{"formula": "L12 MnPt3", "sg": "Pm-3m", "xc": "GGA-PBEsol", "DOS near E_F (about ±0.4 eV) [states/eV per atom]": 0.861, "spin polarization near the Fermi level [%]": 38.52, "maximum local spin moment [μB]": 3.778, "experimental value": "ordered moment = 3.64 μB (Cu3Au type, for Mn, ordered state)"}
{"formula": "MoNbAs3", "sg": "C2/m", "xc": "r²SCAN", "DOS near E_F (about ±0.4 eV) [states/eV per atom]": 0.448}